Calculated properties

Within HISS, Ca2Cu4GeAs3 (space group C222, no. 21) is found to have a DOS within ~0.4 eV of E_F of 0.201 states/eV per atom.

Within r2SCAN, a neutral Te interstitial in Sc3Te4 (space group Pbam) (28-atom cell) is found to have a DOS within ~0.4 eV of E_F of 0.257 states/eV per atom.

Within r2SCAN+rVV10, the neutral carbon interstitial (C_i) in FeIrB (space group Fdd2, no. 43) (24-atom cell) is found to have a DOS within ~0.4 eV of E_F of 0.458 states/eV per atom, a spin polarization near E_F of -42.17 %, a cell spin magnetic moment of 21.14 μ_B and a maximum local spin moment of 2.932 μ_B.

Within PBEsol, a neutral Ni vacancy (next to 6 Al, 4 Ni and 2 Ti) in TiMoNi2Al4 (space group Pmm2) (32-atom cell) is found to have a DOS within ~0.4 eV of E_F of 0.652 states/eV per atom.

TiVInC (space group P-3m1, no. 164) was studied in PBEsol, where its DOS within ~0.4 eV of E_F equals 0.522 states/eV per atom.

Within PBEsol, neutral antisite platinum on the antimony sublattice (PtSb) (site 2 of 3) in Sr2PtNi3Sb4 (space group P-4m2, no. 115) (30-atom cell) is found to have a DOS within ~0.4 eV of E_F of 0.605 states/eV per atom.

A neutral strontium vacancy defect (VSr) in SrCa3Pt (space group Pm-3m, no. 221) (40-atom cell) was studied in GAM, where its DOS within ~0.4 eV of E_F equals 0.685 states/eV per atom.

Within rev-vdW-DF2, NbSnTe3Se (space group Pm) is found to have a DOS within ~0.4 eV of E_F of 0.454 states/eV per atom.

Within r2SCAN, In substituting for Al in V3Al (space group Pm-3n) (1 in 8) is found to have a DOS within ~0.4 eV of E_F of 1.366 states/eV per atom.

CaLa9Y2 (space group P4/mmm, no. 123) was studied in TM, where its DOS within ~0.4 eV of E_F equals 1.575 states/eV per atom.

Sodium on the calcium site (NaCa) in Ca3AlO (space group Pm-3m, no. 221) (1 in 24) was studied in PBEsol, where its DOS within ~0.4 eV of E_F equals 0.565 states/eV per atom.

Within optB88-vdW, zirconium on the hafnium site (ZrHf) in HfTiAl2 (space group P4/mmm, no. 123) (1 in 8) is found to have a DOS within ~0.4 eV of E_F of 0.803 states/eV per atom.

A neutral Sn vacancy (site 3 of 3) in Ni2InSn (space group Pmm2) (24-atom cell) was studied in HSE06, where its DOS within ~0.4 eV of E_F equals 0.410 states/eV per atom.

A neutral zinc vacancy defect (VZn) in BaAg10Zn2 (space group P-1, no. 2) (26-atom cell) was studied in PBEsol, where its DOS within ~0.4 eV of E_F equals 0.326 states/eV per atom.

A neutral Ir-on-Ta antisite in TaNb5Ir2 (space group P-4m2) (32-atom cell) was studied in SOGGA, where its DOS within ~0.4 eV of E_F equals 0.780 states/eV per atom.

A neutral B interstitial in Y3Cu2Ga7 (space group R-3m) (48-atom cell) was studied in HSE06, where its DOS within ~0.4 eV of E_F equals 0.264 states/eV per atom.

Germanium on the indium site (GeIn) (site 1 of 4) in In8P7As (space group Pmmm, no. 47) (1 in 16) was studied in HSE06, where its DOS within ~0.4 eV of E_F equals 0.379 states/eV per atom.

Within PBEsol, Al4Ir2CoNi (space group C2/m) is found to have a DOS within ~0.4 eV of E_F of 0.337 states/eV per atom.

Within r2SCAN, a neutral platinum vacancy defect (VPt) in Y4PtSe2S (space group P2/m, no. 10) (32-atom cell) is found to have a DOS within ~0.4 eV of E_F of 0.534 states/eV per atom.

Within PBEsol, Ir2ZnAl (space group P4/mmm, no. 123) is found to have a DOS within ~0.4 eV of E_F of 0.319 states/eV per atom.

Within r2SCAN-L, neutral interstitial fluorine (F_i) in NbVF6 (space group Fm-3m, no. 225) (32-atom cell) (remark: not the ground state) is found to have a DOS within ~0.4 eV of E_F of 0.567 states/eV per atom, a spin polarization near E_F of -32.46 %, a cell spin magnetic moment of 9 μ_B and a maximum local spin moment of 2.523 μ_B.

Zr7TaAu2C4As2 (space group Cm, no. 8) (close pair) was studied in OFR2, where its DOS within ~0.4 eV of E_F equals 0.511 states/eV per atom.

Cobalt on the iron site (CoFe) (site 3 of 3) in Fe3PdNi4 (space group Pmma, no. 51) (1 in 12) was studied in EV93, where its DOS within ~0.4 eV of E_F equals 0.806 states/eV per atom, its spin polarization near E_F equals -61.04 %, its cell spin magnetic moment equals 44.54 μ_B and its maximum local spin moment equals 2.937 μ_B.

Within r2SCAN, neutral antisite gallium on the silicon sublattice (GaSi) in Pt2GaSi (space group P2_1/m, no. 11) (32-atom cell) is found to have a DOS within ~0.4 eV of E_F of 0.225 states/eV per atom.

Within r2SCAN+SOC, Au5Ag3In6Sn2 (space group Pmm2, no. 25) is found to have a DOS within ~0.4 eV of E_F of 0.311 states/eV per atom.

Zinc on the palladium site (ZnPd) (site 4 of 5) in Sc3Pd12In (space group P4/mmm, no. 123) (8.33% Zn) was studied in TM, where its DOS within ~0.4 eV of E_F equals 0.418 states/eV per atom.

Neutral antisite aluminum on the scandium sublattice (AlSc) in Sc2Ga2Al (space group P4/mbm, no. 127) (30-atom cell) was studied in HISS, where its DOS within ~0.4 eV of E_F equals 0.348 states/eV per atom.

Within PBEsol, Rh4Co (space group I4/m, no. 87) is found to have a DOS within ~0.4 eV of E_F of 1.406 states/eV per atom, a spin polarization near E_F of -1.83 % and a maximum local spin moment of 1.577 μ_B.

Within HSE06, a neutral Cu vacancy (site 5 of 5) in Cu14ZnIn (space group P4/mmm) (32-atom cell) is found to have a DOS within ~0.4 eV of E_F of 0.231 states/eV per atom.

Chromium on the manganese site (CrMn) in CrB-type manganese monoboride (1 in 12) was studied in r2SCAN, where its DOS within ~0.4 eV of E_F equals 0.381 states/eV per atom, its spin polarization near E_F equals 15.80 %, its cell spin magnetic moment equals 24.13 μ_B and its maximum local spin moment equals 2.359 μ_B.

Within r2SCAN, the neutral nitrogen interstitial (N_i) in Co2Pt5Ni5 (space group C2/m, no. 12) (36-atom cell) is found to have a DOS within ~0.4 eV of E_F of 0.955 states/eV per atom, a spin polarization near E_F of -56.39 % and a maximum local spin moment of 2.171 μ_B.

Within r2SCAN, bismuth on the platinum site (BiPt) in A15 Mo3Pt (1 in 8) is found to have a DOS within ~0.4 eV of E_F of 0.916 states/eV per atom.